* GeSiO4 (C2221), -1% uniaxial strain along [001]: HSE06@PBE calculated E_gap 6.14 eV
* PdSb (F-43m): DFT (PBE) calculated E_gap 0.00 eV [experiment: PdSb (B8_1, P63/mmc): band gap 0 eV (a metal, no gap)]
* YLuO3 (R32, No. 155): r²SCANh calculated E_gap 5.70 eV
* NbOsO4 (Cmmm, No. 65), ε_[100] = +2%, uniaxial: DFT (PBE) calculated E_gap 0.00 eV